Computed values

hydroxylated α-Al2O3(0001), with 15.3 bridging OH per nm², reaction O-H* + O-B(OH)2* → (O)2B(OH)* + H2O (condensation; following O-H* + BCl3 → O-BCl2* + HCl and then O-BCl2* + H2O → O-BCl(OH)* + HCl and then O-BCl(OH)* + H2O → O-B(OH)2* + HCl; the grafted B is bonded to one O of the surface), 1.37 nm² cell | transition-state theory on HSE06-D3(BJ)//r2SCAN+rVV10 (remark: not checked against measurements) | log10 of the rate constant of crossing the barrier in s⁻¹ (100 °C) -9.6 | log10 of the rate constant of crossing the barrier in s⁻¹ (200 °C) -4.9 | log10 of the rate constant of crossing the barrier in s⁻¹ (300 °C) -1.9 | log10 of the rate constant of crossing the barrier in s⁻¹ (400 °C) 0.2
(101)-oriented α-cristobalite SiO2 with 4.9 single surface silanol groups per square nanometer, etch step (*O)3SiF + HF(g) + H2O(g) → (*O)2SiF2 + *OH + H2O(g) (HF breaking the Si-O back bond, with H2O as the proton's relay; biaxially strained by +2%), 1.70 nm² supercell | transition-state theory on HSE06-D3(BJ)//r2SCAN+rVV10 with a ωB97M-V cluster correction (remark: r2SCAN+rVV10 missed its lab check on barriers; a higher saddle may lie on the way; a lower path may exist) | log10 of the rate constant of crossing the barrier in s⁻¹ (from the adsorbed state, 25 °C) -9.7 | log10 of the rate constant of crossing the barrier in s⁻¹ (from the adsorbed state, 250 °C) -0.8 | log10 of the rate constant of crossing the barrier in s⁻¹ (from the adsorbed state, 600 °C) 3.9
otherwise H-covered InN(0001), reaction SiH2(g) + NH2* → NH(SiH3)* (insertion in a surface bond) at a surface In atom, H on three top atoms in four, a neighbouring In bears H, 1.30 nm² cell | transition-state theory on r2SCAN+rVV10 (remark: not checked against measurements; a higher saddle may lie on the way; the surface rearranged as it relaxed) | log10 of the rate constant of crossing the barrier in s⁻¹ (from the adsorbed state, 400 °C) -9.5 | log10 of the rate constant of crossing the barrier in s⁻¹ (from the adsorbed state, 550 °C) -5.2 | log10 of the rate constant of crossing the barrier in s⁻¹ (from the adsorbed state, 700 °C) -2.2
β-phase Si3N4 (0001) surface functionalized with NH2 at 6.0 groups/nm² and NH at 6.0 groups/nm², etch step (*N)2(*NH)SiCl + HF(g) → (*N)2(*NH)SiF + HCl(g) (HF replacing Cl), 1.50 nm² supercell | transition-state theory on HSE06-D3(BJ)//r2SCAN+rVV10 with a ωB97M-V cluster correction (remark: r2SCAN+rVV10 missed its lab check on barriers) | log10 of the rate constant of crossing the barrier in s⁻¹ (from the adsorbed state, 25 °C) -18.7 | log10 of the rate constant of crossing the barrier in s⁻¹ (from the adsorbed state, 250 °C) -4.9 | log10 of the rate constant of crossing the barrier in s⁻¹ (from the adsorbed state, 600 °C) 2.5
amorphous Si2N2O with surface concentrations [NH2] = 1.7 nm⁻², [OH] = 3.4 nm⁻² and [NH] = 3.4 nm⁻², etch step (*NH)(*O)SiF2 + HF(g) → (*O)SiF3···*NH2 (HF adding across the Si-N back bond; once the site has reacted with 1 HF), before the step, the reacting Si has bonded neighbors F at 1.58 and 1.60 Å, O at 1.62 Å and N at 1.68 Å, simulation cell area 1.18 nm² | transition-state theory on HSE06-D3(BJ)//r2SCAN+rVV10 (remark: r2SCAN+rVV10 missed its lab check on barriers; a higher saddle may lie on the way; its edge-sharing tetrahedra may be unusually reactive; one patch of a glass that a learned potential made; one site of one small amorphous model; the surface is metastable, as it has a lower form) | log10 of the rate constant of crossing the barrier in s⁻¹ (from the adsorbed state, 25 °C) -12.3 | log10 of the rate constant of crossing the barrier in s⁻¹ (from the adsorbed state, 250 °C) -1.8 | log10 of the rate constant of crossing the barrier in s⁻¹ (from the adsorbed state, 600 °C) 3.8
(100) LiF, ligand transfer F* + Sn(CH3)4 → CH3* + SnF(CH3)3, which hands CH3 to a top Li atom (originally bonded to 5 F), surface unit cell of 1.18 nm² | transition-state theory on r2SCAN+rVV10 (remark: this method missed its lab check on barriers; a lower path may exist; the products lie above the transition state) | log10 of the rate constant of crossing the barrier in s⁻¹ (from the adsorbed state, 150 °C) -19.7 | log10 of the rate constant of crossing the barrier in s⁻¹ (from the adsorbed state, 250 °C) -13.6 | log10 of the rate constant of crossing the barrier in s⁻¹ (from the adsorbed state, 350 °C) -9.4
otherwise unpassivated Ge(001)-(2×1), reaction PH* → P* + H* (decomposition of an adsorbed fragment; the group's H moves to a surface Ge atom that is two bonds from its site) bridging the two atoms of one dimer (Ge and Ge), surface cell area 2.56 nm² | transition-state theory on RPBE//r2SCAN+rVV10 (remark: r2SCAN+rVV10 missed its lab check on barriers; other bonds change too; the surface rearranged as it relaxed) | log10 of the rate constant of crossing the barrier in s⁻¹ (300 °C) 4.2 | log10 of the rate constant of crossing the barrier in s⁻¹ (400 °C) 5.5 | log10 of the rate constant of crossing the barrier in s⁻¹ (500 °C) 6.5
otherwise clean adatom-terminated Si(111)(2×2), reaction F* + H* → HF(g) (recombinative desorption) at an adatom and the nearest rest atom (Si-F and Si-H), surface cell area 1.54 nm² | transition-state theory on r2SCAN+rVV10 (remark: this method missed its lab check on barriers; the products lie above the transition state) | log10 of the rate constant of crossing the barrier in s⁻¹ (400 °C) -7.2 | log10 of the rate constant of crossing the barrier in s⁻¹ (600 °C) -2.5 | log10 of the rate constant of crossing the barrier in s⁻¹ (800 °C) 0.5 | log10 of the rate constant of crossing the barrier in s⁻¹ (1000 °C) 2.6
hydroxylated bixbyite Y2O3(111) surface with a bridging OH density of 3.1 nm⁻², reaction O-H* + ZnEt2 → O-ZnEt* + C2H6 (first ligand exchange), surface cell area 1.94 nm² | transition-state theory on r2SCAN+rVV10 (remark: this method missed its lab check on barriers) | log10 of the rate constant of crossing the barrier in s⁻¹ (from the adsorbed state, 100 °C) -0.1 | log10 of the rate constant of crossing the barrier in s⁻¹ (from the adsorbed state, 200 °C) 2.6 | log10 of the rate constant of crossing the barrier in s⁻¹ (from the adsorbed state, 300 °C) 4.3 | log10 of the rate constant of crossing the barrier in s⁻¹ (from the adsorbed state, 400 °C) 5.6
otherwise clean (10-10)-oriented GaN surface, reaction CH3* + H* → CH4(g) (recombinative desorption) at two top atoms that face each other across a trough (Ga-CH3 and N-H), surface cell area 1.32 nm² | transition-state theory on ωB97M-V//r2SCAN+rVV10 (remark: r2SCAN+rVV10 missed its lab check on barriers) | log10 of the rate constant of crossing the barrier in s⁻¹ (700 °C) 4.7 | log10 of the rate constant of crossing the barrier in s⁻¹ (900 °C) 6.1 | log10 of the rate constant of crossing the barrier in s⁻¹ (1100 °C) 7.2
bare (110) face of AlAs, reaction GaCl3(g) → GaCl2* + Cl* (dissociative adsorption; GaCl2 goes to the As atom and Cl to the Al atom) at two bonded surface atoms (bare Al and bare As), 1.36 nm² surface cell | transition-state theory on HSE06-D3(BJ)//r2SCAN+rVV10 (remark: r2SCAN+rVV10 missed its lab check on barriers; the saddle may be that of another motion) | log10 of the rate constant of crossing the barrier in s⁻¹ (from the adsorbed state, 400 °C) 7.7 | log10 of the rate constant of crossing the barrier in s⁻¹ (from the adsorbed state, 550 °C) 8.6 | log10 of the rate constant of crossing the barrier in s⁻¹ (from the adsorbed state, 700 °C) 9.3
3C-SiC(001)-2x1, H-covered except at the site, reaction SiH3* → SiH2* + H* (decomposition of an adsorbed fragment; the group's H moves to a surface Si atom that is bonded to its site) at the two atoms of one dimer (Si-SiH3 and bare Si), surface cell area 1.52 nm² | transition-state theory on RPBE//r2SCAN+rVV10 (remark: r2SCAN+rVV10 missed its lab check on barriers) | log10 of the rate constant of crossing the barrier in s⁻¹ (1100 °C) 9.3 | log10 of the rate constant of crossing the barrier in s⁻¹ (1350 °C) 9.9 | log10 of the rate constant of crossing the barrier in s⁻¹ (1600 °C) 10.4
clean bixbyite In2O3(111), ligand transfer O* + SOF2 → O-SOF* + F*, which hands F to a top In atom (originally bonded to 5 O), surface unit cell of 1.78 nm² | transition-state theory on r2SCAN+rVV10 (remark: not checked against measurements; a higher saddle may lie on the way; a ligand has nearly transferred in the adsorbed state) | log10 of the rate constant of crossing the barrier in s⁻¹ (from the adsorbed state, 150 °C) 0.5 | log10 of the rate constant of crossing the barrier in s⁻¹ (from the adsorbed state, 250 °C) 2.9 | log10 of the rate constant of crossing the barrier in s⁻¹ (from the adsorbed state, 350 °C) 4.6
otherwise clean GaN(10-10), with one Sc atom in the nearest like top site that isn't bonded to the site, reaction CH3* + H* → CH4(g) (recombinative desorption) at two bonded surface atoms (Ga-CH3 and N-H), 1.32 nm² cell | transition-state theory on r2SCAN+rVV10 (remark: this method missed its lab check on barriers) | log10 of the rate constant of crossing the barrier in s⁻¹ (700 °C) 1.2 | log10 of the rate constant of crossing the barrier in s⁻¹ (900 °C) 3.2 | log10 of the rate constant of crossing the barrier in s⁻¹ (1100 °C) 4.7
diamond(111) with H covering the rest of the surface, reaction PH2* → PH* + H* (decomposition of an adsorbed fragment; the group's H moves to a surface C atom that is two bonds from its site) at two neighbouring top atoms (C-PH2 and bare C), 0.88 nm² surface cell | transition-state theory on rev-vdW-DF2//r2SCAN+rVV10 (remark: r2SCAN+rVV10 missed its lab check on barriers) | log10 of the rate constant of crossing the barrier in s⁻¹ (700 °C) 12.0 | log10 of the rate constant of crossing the barrier in s⁻¹ (900 °C) 12.1 | log10 of the rate constant of crossing the barrier in s⁻¹ (1100 °C) 12.2
TiN(100) clean surface, reaction AlMe2Cl → AlMeCl* + Me* (dissociative adsorption), surface cell area 1.16 nm² | transition-state theory on rev-vdW-DF2//r2SCAN+rVV10 (remark: r2SCAN+rVV10 missed its lab check on barriers; its electronic state is in doubt) | log10 of the rate constant of crossing the barrier in s⁻¹ (from the adsorbed state, 100 °C) -11.1 | log10 of the rate constant of crossing the barrier in s⁻¹ (from the adsorbed state, 200 °C) -6.0 | log10 of the rate constant of crossing the barrier in s⁻¹ (from the adsorbed state, 300 °C) -2.6 | log10 of the rate constant of crossing the barrier in s⁻¹ (from the adsorbed state, 400 °C) -0.3